Computed values

| Formula | Symmetry | System | Theory | Energy of formation [eV] |
|---|---|---|---|---|
| AlGaMg₃N₄ | Cc | neutral antisite Ga on the Al sublattice, 36-atom cell, from the pure elements | r2SCAN | 2.0 |